DFT results

Within PET-MAD-S 1.6 (machine-learned potential), GaMg (space group Cmcm) is found to have an energy of formation of -0.19 eV/atom. When GaMg (I41/a) is measured, the formation enthalpy is -21.07 kJ/mol (derived from measured fusion and liquid mixing enthalpies, fusion and mixing calorimetry).
Tl at the Ga position (Tl_Ga) in AlGaLaPd (space group R3m) (1 out of 8) was studied in hybrid DFT (HSE06), where its density of states within about 0.4 eV of the Fermi level equals 0.512 states/eV per atom.
A neutral In vacancy (V_In) (site 4 of 4) in ordered In₀.₅Ga₀.₅As₀.₈₇₅Sb₀.₁₂₅ (space group Pm) (periodic cell with 32 atoms) was studied in N12, where its theoretical gap between filled and empty levels equals 0.000 eV.
Within hybrid DFT (HSE06), the (10-10) surface of Ti5In (space group P-62m) (8.7 Å film) is found to have a density of states within about 0.2 eV of the Fermi level of 0.851 states/eV per atom.
Ti2PdN (space group P63/mmc) was studied in TM, where its density of states within about 0.4 eV of the Fermi level equals 0.758 states/eV per atom.
Neutral antisite Rh on the Y sublattice (Rh_Y) in RhYZn (space group P31m) (27-atom cell, μi = μi(pure element)) was studied in PET-MAD-S 1.6 (machine-learned potential), where its defect formation energy equals 2.60 eV.
Within DFT (r2SCAN), Bi at the Sn position (Bi_Sn) (site 2 of 2) in MgSe₅Sn₄ (space group C2/m) (1 out of 12) is found to have a lattice constant a of 7.216 Å, a lattice constant b of 4.142 Å, a lattice constant c of 17.76 Å and a change in volume per atom of 0.876 %.
Within hybrid DFT (HSE06), Ag at the Pt position (Ag_Pt) in IrMgPtZn (space group F4̄3m) (1 out of 8) is found to have a density of states within about 0.4 eV of the Fermi level of 0.222 states/eV per atom.
Within HISS, a (010)-oriented ordered In₀.₅Ga₀.₅BAs₂ surface (space group P1) (slab thickness = 9.2 Å) is found to have an electron affinity of 4.21 eV.
Within DFT (PBEsol), Li at the Pt position (Li_Pt) in Cs₃H₅Pt (space group P4/mbm) (1 out of 4) is found to have a substitution energy of 3.24 eV.
A neutral Mg interstitial in Mg3MnN3 (space group P-3) (42-atom cell) was studied in hybrid DFT (HSE06), where its theoretical widest gap near the Fermi level equals 0.652 eV, its theoretical gap between filled and empty levels equals 0.181 eV, its net spin moment of the cell equals 0.000 μB and its largest spin moment on one atom equals 2.277 μB.
Within MS0, a neutral O interstitial in Sc2PdCu (space group Fm-3m) (32-atom cell, from the pure elements) (remark: doubtful: it includes the strain energy of another functional's geometry) is found to have a defect formation energy of -3.84 eV.
Within AM05, a neutral Zn vacancy (V_Zn) in AlCoRhZn (space group F4̄3m) (periodic cell with 32 atoms) is found to have a density of states within about 0.4 eV of the Fermi level of 0.906 states/eV per atom.
Within DFT (r2SCAN), vanadium at the Cr position in CrH₆Sc₂ (space group Fm3̄m) (1 out of 4) is found to have a net spin moment of the cell of 1 μB.
F substituting for O (site 3 of 4) in Y5Ge2O12 (space group C2/m) (1 in 24) was studied in DFT (r2SCAN), where its substitution energy equals -3.62 eV.
A neutral Mo vacancy (site 1 of 2) in BaMoO3 (space group R-3m) (30-atom cell) was studied in DFT (PBEsol) (remark: doubtful), where its net spin moment of the cell equals 3.157 μB.